Calculated properties

In2Te3 (P-3m1); r2SCAN+rVV10; theoretical band gap: 0.00 eV; vs lab value: In2Te3 (F-43m): band gap 1.2 eV
CsTbMgTe3 (Cmcm), start: r²SCAN; GW (G₀W₀@r2SCAN) (remark: 4f levels left out); theoretical band gap: 3.12 eV